When a primary C recoil in SiC in P6_3mc, no. 186 (single 22.6 eV recoil event, 4H structure, one of the nonequivalent lattice sites, 4-fold coordinated by Si, 192-atom simulation cell, T = 0 K, initial velocity along [-0.03 -0.97 1 0.8] at 57° to a nearest-neighbor direction, aimed 1.6 Å wide of the Si atom 4.1 Å ahead) is calculated with PBEsol on r²SCAN geometries (remark: not checked against measurements), the trajectory's peak potential energy above that of the defect-free crystal is 18.20 eV.
We ran RPBE on r²SCAN geometries on a primary Si recoil in Si in Fd-3m, no. 227 (144-atom simulation box at 0 K, one trajectory at recoil energy 17.2 eV, 4 bonded Si neighbours, knock-on along [1 0.31 -0.38] at 56° to the direction towards one of them, Si atom 4.5 Å forward along the recoil axis and 0.2 Å off it) (remark: not checked against measurements) and found that its trajectory's peak potential energy above that of the defect-free crystal is 13.76 eV.